compound & space group & case & functional & remark & transition level above valence band (0/-1) [eV] & transition level below conduction band (0/-1) [eV] \\
\hline
wurtzite AlAs & - & Be-on-Al substitution & r2SCAN with HSE06 band edges & - & 0.09 & 2.30 \\
Li3HoSb2 & P-3m1 & Mg on Ho's site & r2SCAN with HSE06 band edges & 4f levels left out & 0.01 & 0.13 \\